Computed values

| crystal | symmetry | case | theory | remark | relative formation energy of Fe (most stable site = 0) under extreme Co-rich conditions, at which a native defect forms at no energy cost [eV] | relative formation energy of Fe (most stable site = 0) under extreme Si-rich conditions, at which a native defect forms at no energy cost [eV] | relative formation energy of Fe (most stable site = 0) at chemical potentials midway between the two limits [eV] |
|---|---|---|---|---|---|---|---|
| cubic cobalt disilicide (CoSi2) | No. 225 | iron dopant on a silicon site (Fe_Si) | r2SCAN | not checked against measurements | 1.02 | 1.70 | 1.26 |